compound	space group	functional	remark	result
spinel Mg2VO4	-	DFT-r2SCAN	-	net magnetization 0.14 μ_B/atom
Na2AgAsS4	I-4	DFT-PBEsol	without LO-TO splitting	highest optical phonon frequency at Γ 391 1/cm